Simulation summary

Calculations on orthorhombic Ca3Ir2As3 in Cmcm, No. 63 with r2SCAN yield an imaginary dielectric function ε2 (interband only) at 0.5 eV of 43, an imaginary dielectric function ε2 (interband only) at 0.75 eV of 32, an imaginary dielectric function ε2 (interband only) at 1 eV of 17, an imaginary dielectric function ε2 (interband only) at 1.25 eV of 12, an imaginary dielectric function ε2 (interband only) at 1.5 eV of 14 and an imaginary dielectric function ε2 (interband only) at 2 eV of 11. With r2SCAN+rVV10, we obtain for monoclinic PtGeO4 in C2/m, No. 12 a calculated bandgap of 2.21 eV. Calculations on orthorhombic Nb2PdAu in Cmmm, No. 65 with r2SCAN yield a modulus of rigidity (G) of 83.6 GPa, an E-modulus of 220 GPa, a Poisson's ratio of 0.32, a ρ_calc of 12.2 g/cm³, a K of 200 GPa and an A^U of 1.8. Calculations on tetragonal La2Pd4AuGa3 in P-4m2, No. 115 with r2SCAN yield a real part of the relative permittivity at 633 nm of -5.1 and an imaginary part of the dielectric function at 633 nm of 11.